ordered Hf0.25Zr0.75Pd (space group Pm) / r²SCAN / unscreened plasma energy of free electrons: 2.86 eV / least unscreened plasma energy over polarisations: 2.65 eV / lowest plasmon: 12.69 eV / plasmonic quality −ε1/ε2 at 633 nm: 0.12 / sunlight absorbed by an opaque piece: 44 % / daylight through a 10 nm film: 27 %
TiNbSb (space group Pnma) / r²SCAN / colour CIELAB (L*): 78 / colour CIELAB (a*): 1 / colour CIELAB (b*): 2 / colour CIELAB (C*): 2
AlMgLa3Te7 (space group P6_3) / r²SCAN+rVV10 / electrons per atom (filled shells, Te 5p): 4.6 / band centre from the valence band top (filled shells, Te 5p): -2.06 eV
Mg2BaLi2Ge2 (space group R-3m) / r²SCAN / plasma frequency: 0.66 eV / rms Fermi velocity: 2.63 ×10⁵ m/s / resistivity times mean free path: 312 ×10⁻¹⁶ Ω m² / lowest plasma frequency: 0.64 eV / highest plasma frequency: 0.67 eV / resistivity times mean free path along best axis: 302 ×10⁻¹⁶ Ω m²